First-principles data

[r²SCAN] MgZnSiO4 (Pmc21), neutral magnesium vacancy (V_Mg), simulation box of 28 atoms: mean outward NN displacement Δr around the defect = 0.125 Å, maximum atomic displacement in the host lattice = 0.645 Å
[r²SCAN] MgAgCl3 (R-3), neutral Ag vacancy, 40-atom cell: mean outward NN displacement Δr around the defect = -0.067 Å, maximum atomic displacement in the host lattice = 2.430 Å